DFT results

cubic Y2SrO4 in Fd-3m, no. 227, yttrium-site calcium, substitution level 1/8; r2SCAN meta-GGA; net spin magnetic moment per cell: 0.992 μB; maximum local spin moment: 0.121 μB
monoclinic Al2In2AsSb3 in Cm, no. 8, neutral arsenic-on-aluminum antisite defect (site 2 of 4), supercell size: 48 atoms; r2SCAN meta-GGA (remark: doubtful); net spin magnetic moment per cell: 0.222 μB; maximum local spin moment: 0.026 μB
GaAl3P2As2 in P3m1, neutral Al vacancy (next to 1 As and 3 P), 32-atom cell; r2SCAN meta-GGA (remark: doubtful: the moment doesn't fit the electron count, so bands are partly filled on this k-mesh); net spin magnetic moment per cell: 1.556 μB; maximum local spin moment: 0.290 μB
tetragonal AuSr8P5 in I-4, no. 82, neutral phosphorus vacancy defect (site 1 of 2), supercell size: 28 atoms; r2SCAN meta-GGA; net spin magnetic moment per cell: 1 μB; maximum local spin moment: 0.104 μB
Sn2TiS6, tin-site vanadium in a sheet, 12.5% V-doped; DFT-LDA (remark: doubtful: the moment doesn't fit the electron count, so bands are partly filled on this k-mesh); net spin magnetic moment per cell: 0.556 μB; maximum local spin moment: 0.499 μB
trigonal SnHfS3Se in P3m1, no. 156, sulfur-site antimony (site 4 of 6), substitution level 1/18; DFT-LDA (remark: doubtful: the moment doesn't fit the electron count, so bands are partly filled on this k-mesh); net spin magnetic moment per cell: 0.729 μB; maximum local spin moment: 0.255 μB
CuGaTi2O6 in R3, Pd substituting for Cu, 1 in 4; AM05; net spin magnetic moment per cell: 1 μB; maximum local spin moment: 0.660 μB
CdAl2Te4 in P-42m, Ge substituting for Al, 1 in 8; rev-vdW-DF2 (remark: doubtful); net spin magnetic moment per cell: 0.192 μB; maximum local spin moment: 0.023 μB
triclinic HgTi2Cl4 in P-1, no. 2, chlorine-site sulfur (site 2 of 2), substitution level 1/16; rVV10; net spin magnetic moment per cell: 1 μB; maximum local spin moment: 0.913 μB
monoclinic BiLaO4 in P21/c, no. 14, bismuth-site hafnium, substitution level 1/4; optB88-vdW; net spin magnetic moment per cell: 0.974 μB; maximum local spin moment: 0.129 μB
trigonal VMoW2Te8 in P3m1, no. 156, tellurium-site antimony (site 3 of 8), substitution level 1/24; r²SCAN+rVV10; net spin magnetic moment per cell: 4 μB; maximum local spin moment: 1.424 μB
orthorhombic AlAgO2, silver-site cobalt, substitution level 1/8; DFT (PBEsol) (remark: doubtful: the moment doesn't fit the electron count, so bands are partly filled on this k-mesh); net spin magnetic moment per cell: 2.815 μB; maximum local spin moment: 2.334 μB